DFT results

neutral He atom interacting with a neutral Sn atom in vacuum, collision: head-on, energy: CM frame, electronic state: lowest found
functional: scalar-relativistic LDA
remark: not checked against measurements
minimum approach distance at an energy of 1000 eV: 0.2829 Å
minimum approach distance at an energy of 3000 eV: 0.1605 Å

neutral S atom interacting with a neutral Hg atom in vacuum, collision: head-on, energy: CM frame, electronic state: lowest found
functional: scalar-relativistic PBE0
remark: not checked against measurements
minimum approach distance at an energy of 1 eV: 1.894 Å
minimum approach distance at an energy of 3 eV: 1.773 Å
minimum approach distance at an energy of 10 eV: 1.574 Å
minimum approach distance at an energy of 30 eV: 1.345 Å
minimum approach distance at an energy of 100 eV: 1.074 Å
minimum approach distance at an energy of 300 eV: 0.842 Å

neutral Y atom interacting with a neutral Au atom in vacuum, collision: head-on, energy: CM frame, electronic state: lowest found
functional: scalar-relativistic r2SCAN
remark: not checked against measurements
minimum approach distance at an energy of 1000 eV: 0.722 Å
minimum approach distance at an energy of 3000 eV: 0.527 Å

neutral Zn atom interacting with a neutral Pb atom in vacuum, collision: head-on, energy: CM frame, electronic state: lowest found
functional: scalar-relativistic PBE0
remark: not checked against measurements
minimum approach distance at an energy of 300 eV: 0.921 Å
minimum approach distance at an energy of 1000 eV: 0.678 Å
minimum approach distance at an energy of 3000 eV: 0.4994 Å

neutral Co atom interacting with a neutral Xe atom in vacuum, collision: head-on, energy: CM frame, electronic state: lowest found
functional: scalar-relativistic PBE0
remark: not checked against measurements
minimum approach distance at an energy of 1000 eV: 0.627 Å
minimum approach distance at an energy of 3000 eV: 0.4508 Å

neutral Cl atom interacting with a neutral I atom in vacuum, collision: head-on, energy: CM frame, electronic state: lowest found
functional: scalar-relativistic r2SCAN
remark: not checked against measurements
minimum approach distance at an energy of 1 eV: 1.863 Å
minimum approach distance at an energy of 3 eV: 1.784 Å
minimum approach distance at an energy of 10 eV: 1.623 Å
minimum approach distance at an energy of 30 eV: 1.413 Å
minimum approach distance at an energy of 100 eV: 1.129 Å
minimum approach distance at an energy of 300 eV: 0.846 Å

neutral B atom interacting with a neutral Cu atom in vacuum, collision: head-on, energy: CM frame, electronic state: lowest found
functional: scalar-relativistic CCSD(T)
remark: not checked against measurements
minimum approach distance at an energy of 1000 eV: 0.3218 Å
minimum approach distance at an energy of 3000 eV: 0.1982 Å

neutral Nb atom interacting with a neutral Xe atom in vacuum, collision: head-on, energy: CM frame, electronic state: lowest found
functional: scalar-relativistic CCSD(T)
remark: not checked against measurements
minimum approach distance at an energy of 1 eV: 2.399 Å
minimum approach distance at an energy of 3 eV: 2.177 Å
minimum approach distance at an energy of 10 eV: 1.889 Å
minimum approach distance at an energy of 30 eV: 1.597 Å
minimum approach distance at an energy of 100 eV: 1.273 Å
minimum approach distance at an energy of 300 eV: 0.981 Å